Simulation summary

amorphous InGaZnO4, O atom (bonded to 2 In, 1 Ga and 1 Zn; 3.86 Å from the defect) at an O vacancy holding two H (charge +2; as one H on metal and a hydroxyl; the missing O was bonded to 1 In, 1 Ga and 1 Zn; nearest metals Ga at 1.8 Å, In at 2.4 Å, Zn at 2.5 Å, Zn at 3.0 Å and Ga at 3.6 Å)
functional: LAK on r2SCAN geometries
remark: such values missed their lab check; a learned potential made the glass
¹⁷O C_Q: 2.41 MHz

amorphous In-Zn oxide (In:Zn = 1:5), O atom (bonded to 1 In and 3 Zn; 2.97 Å from the defect) at interstitial H (charge +1; as a hydroxyl; nearest metals Zn at 2.3 Å, Zn at 2.4 Å, Zn at 2.4 Å, Zn at 2.5 Å and Zn at 2.9 Å)
functional: LAK on r2SCAN geometries
remark: such values missed their lab check; a learned potential made the glass; includes a lasting rearrangement of the glass
¹⁷O C_Q: 2.44 MHz

amorphous In-Ga-Zn oxide (In:Ga:Zn = 5:1:3), O atom (bonded to 1 In, 2 Ga and 1 Zn; 2.84 Å from the defect) at an O vacancy holding one H (charge -1; as H on metal; the missing O was bonded to 1 Ga and 2 Zn; nearest metals Zn at 2.0 Å, Zn at 2.0 Å, Ga at 2.1 Å, In at 2.6 Å and Ga at 3.3 Å)
functional: HSE06 on r2SCAN geometries
remark: such values missed their lab check; a learned potential made the glass; metals trap two of the electrons, and in HSE06 such forms are almost never as stable as charge +1
¹⁷O C_Q: 3.32 MHz